Calculated properties

According to PBEsol, CoBa2B2O6 in R-3m, #166 (+3.6% equibiaxial strain in (0001)) has an atomic volume of 12.6 A^3/atom.
At the PBEsol level, GdRbSeS in P2/m, #10 shows an atomic volume of 28.7 A^3/atom.
At the rev-vdW-DF2 level, titanium monosilicide in P4/mmm, #123 shows an atomic volume of 14.4 A^3/atom.
According to rev-vdW-DF2, Sb2Si3S9 in P63/m, #176 (+1% equibiaxial strain in (0001)) has an atomic volume of 25.8 A^3/atom.